A Zn atom (neighbours O at 1.88, 1.96 and 2.00 Å; nearest metal In at 3.02 Å; 2.09 Å from the defect) at an O vacancy (charge +1; the missing O was bonded to 1 In and 2 Zn; nearest metals Zn at 2.1 Å, Zn at 2.2 Å, In at 2.2 Å, Zn at 3.5 Å and In at 5.0 Å) in amorphous InGaZnO4 with a low mass density of 5.24 g cm⁻³ was studied in r²SCAN (remark: not checked against measurements; a learned potential made the glass; the isotropic part lacks core polarization; this form is never the stable one in HSE06), where its isotropic ⁶⁷Zn hyperfine coupling equals 28.4 MHz, its principal ⁶⁷Zn hyperfine value (smallest in size) equals 23.9 MHz, its principal ⁶⁷Zn hyperfine value (middle in size) equals 28.2 MHz and its principal ⁶⁷Zn hyperfine value (largest in size) equals 33.0 MHz.